Computed values

aluminium phosphide in No. 216, under [100] uniaxial tensile stress
functional: r²SCAN
length of the most stretched Al–P bond at 27.5% tensile strain: 2.536 Å
length of the most stretched Al–P bond at 30% tensile strain: 2.558 Å